formula	space group	functional	long-wavelength refractive index	optical dielectric constant	refractive index at 589 nm	optical anisotropy Δn in the long-wavelength limit	optical anisotropy Δn (589 nm)	optical absorption edge at 1 μm⁻¹ (direct transitions only) [eV]
rhombohedral vanadium molybdenum oxide (V2Mo2O11)	R-3m	r²SCAN+rVV10 shifted to the HSE06 gap	2.62	6.85	3.25	0.027	0.144	1.96